DFT results

1T-germanium(II) iodide by r²SCAN+rVV10 => heat of formation -0.31 eV/atom [expt.: formation enthalpy -88.002 kJ/mol (298 K)]
Cs3LuBr6 (R-3) by r²SCAN0 => heat of formation -2.18 eV/atom
δ-Pd2Al3 by r²SCAN => magnetization M 0.00 μ_B/atom
quadruple perovskite CaCu3Mn4O12 (Im-3) by r²SCAN+U => density ρ 5.72 g/cm^3, energy relative to competing phases 1 meV per atom
ordered PaGe2.25Si0.75 (P4/mmm) by r²SCAN => heat of formation -0.38 eV/atom
Ti2NCl2 (P-3m1) by PBE => heat of formation -1.67 eV/atom
Mn2FeCl6 (P21212) by r²SCAN+U+rVV10 => largest altermagnetic splitting between spin-up and spin-down bands 0.39 eV, mean altermagnetic band splitting 0.087 eV, stabilization energy of the best altermagnetic state over the best non-altermagnetic state 4.9 meV per magnetic atom
NaYNiWO6 (P21) by r²SCAN+U => magnetization M 0.00 μ_B/atom